Calculated properties

## Ag2MgSe4Sn (I-42m), +1% equibiaxial strain in (100), other strain components zero
SevenNet-l3i5+D3(BJ) (machine-learned potential) results
strain energy per atom: 1.739 meV atom⁻¹
average in-plane normal stress (+ tensile, − compressive): 0.999 GPa

## Hg3Te4Zn (P-43m)
DFT (r2SCAN) results
remark: doubtful
isotropic average of the lattice thermal conductivity tensor at 300 K: 1.006 W/m-K
lattice thermal conductivity (κxx + κyy + κzz)/3 at 300 K with one isotope per element: 1.008 W/m-K

## In2PtRhTi2 (P-6m2)
DFT (r2SCAN) results
electronic density of states near the Fermi level (within about 0.2 eV): 0.551 states/eV per atom

## AlB2-type B2Ti
DFT (LDA) results
electronic density of states near the Fermi level (within about 0.2 eV): 0.136 states/eV per atom

## AlIn2P2Sb (P3m1)
DFT (r2SCAN) results
electronic density of states near the Fermi level (within about 0.2 eV): 0.025 states/eV per atom

## 2H-NbS2 (P63/mmc)
LAK results
electronic density of states near the Fermi level (within about 0.2 eV): 0.893 states/eV per atom

## GeRu6Sn2Zr3 (Immm)
r2SCAN-L results
electronic density of states near the Fermi level (within about 0.4 eV): 0.246 states/eV per atom

## LiNi5 (P4/mmm)
rev-vdW-DF2 results
volume: 11 Å³ per atom